Simulation summary

Crystal; Space group; Case; Functional; Result
AlWN3; Pmc21; -; SG4; median energy of optical transitions 4.887 eV
CaHF; F-43m; -; mBJ; median energy of optical transitions 11.72 eV
fergusonite LuNbO₄; -; +3% biaxial strain in the (001) plane; PBEsol; "median energy of optical transitions 8.042 eV; strain energy per atom 10.86 meV per atom; mean biaxial stress (tension positive) 3.854 GPa"
wurtzite-stannite Cu₂CdSiSe₄; -; -; r²SCAN+D4; median energy of optical transitions 4.829 eV